Simulation summary

When CrTiSi3C5 (No. 156) (-0.5% biaxial strain in the (0001) plane) is calculated with DFT-PBEsol, the net moment is 0.2 μB/atom.

We ran HISS on intermetallic BaLa3Zn2 (No. 99) and found that its calculated band gap is 0.0 eV.

We ran HSE03 on intermetallic VRu2Zn (No. 123) (-1.5% uniaxial strain along [110]) and found that its volume is 13 Å³/atom.

We ran SevenNet-l3i5 (machine-learned potential) on strontium indium oxide (Sr3InO) (No. 221) (-2% biaxial strain in the (001) plane) (remark: without LO-TO splitting) and found that its top optical phonon is 254 cm-1.